Compound, Space group, Functional, Result
AgPd₃Zn₄, No. 47, r2SCAN, L* value 84; a* 4; CIELAB yellow-blue coordinate b* 14; metric chroma C*ab 15
AuBaGe₃, No. 107, r2SCAN, bare plasma frequency ωpl 4.90 eV; rms band velocity at the Fermi level 9.45 ×10⁵ m/s; figure of merit ρ0λ 20.5 ×10⁻¹⁶ Ω m²; smallest principal plasma frequency 2.44 eV; max. plasma freq. 5.75 eV; ρ × λ (best axis) 15.2 ×10⁻¹⁶ Ω m²